Simulation summary

Compound, Space group, Case, Functional, Remark, Magnetic moment per atom [μB/atom], lab value
TiVSn2O8, "Immm, No. 71", -, DFT-LDA, -, 0.08, -
hcp Co, "P63/mmc, No. 194", uniaxially strained by -2% along [1-100], r2SCAN meta-GGA, -, 1.74, unstrained Co (P63/mmc): saturation moment per atom 1.7 μB (bulk)
CuGeF6, "P-1, No. 2", "-1.5% biaxial strain in (001), no Poisson relaxation", MS-B86bl, -, 0.12, -
Ti3Mn2Fe, "P4/mmm, No. 123", "+3% biaxial strain in (001), no Poisson relaxation", PBEsol+SOC, -, 0.22, -
NbCo2Sn, "Fm-3m, No. 225", -, HSE06 hybrid DFT, -, 0.75, saturation moment per atom 0.13 μB (L2_1)
ReMo2Mn, F-43m, -, r2SCAN meta-GGA, not the ground state; doubtful, 0.54, -
Ti2Au4Ni2B, I4/mmm, -, r2SCAN+rVV10, -, 0.42, -
Fe3Al2Sn, "P-3m1, No. 164", -, DFT (PBEsol), -, 0.17, -
BaSrCaFeS6, "F-43m, No. 216", -, vdW-DF-cx, -, 0.29, -
Co2Al3RuCu2, "I4mm, No. 107", -, optB86b-vdW, -, 0.21, -
ReNb2S2Se4, P3m1, -, DFT-LDA, -, 0.00, -
Mg4Mn3RuAl4, "Immm, No. 71", -, DFT (PBEsol), -, 0.55, -